Computed values

Task: estimate the MS2 result for a tantalum-for-titanium substitution (11-fold site) in Ti2Sn (P6_3/mmc) (1/24 substitution).
Answer: N(E) within ~0.4 eV of EF 0.888 states/eV per atom

Task: estimate the HSEsol result for RhAuSn2 (P-3m1).
Answer: N(E) within ~0.4 eV of EF 0.381 states/eV per atom

Task: estimate the DFT (PBEsol) result for ordered Al0.5In1.5Cu (Fmm2).
Answer: N(E) within ~0.4 eV of EF 0.358 states/eV per atom and mixing energy relative to Al2Cu and In2Cu in the I4/mcm structure 47.74 meV atom⁻¹

Task: estimate the r2SCAN+SOC result for a neutral Al-on-Sb antisite (next to 1 Al and 3 In) in InAl5P4Sb2 (P3m1) (48-atom cell) (remark: doubtful: the average over energy may be far from the value at the Fermi level itself, and can even change the other way).
Answer: N(E) within ~0.4 eV of EF 0.058 states/eV per atom

Q: What does optB88-vdW give for a neutral N-on-C antisite in Nb3CN2 (Cmc21) (24-atom cell)?
A: The N(E) within ~0.4 eV of EF is 0.328 states/eV per atom.

Task: estimate the DFT (PBEsol) result for a hydrogen-for-oxygen substitution in Zr3O (R-3c) (1/8 substitution).
Answer: N(E) within ~0.4 eV of EF 0.653 states/eV per atom

Q: What does DFT (r2SCAN) give for a lead-for-iridium substitution in A15 V3Ir (12.5% Pb doping)?
A: The N(E) within ~0.4 eV of EF is 0.842 states/eV per atom.

Q: What does r2SCAN+SOC give for NaCl-type hafnium carbide?
A: The N(E) within ~0.4 eV of EF is 0.119 states/eV per atom.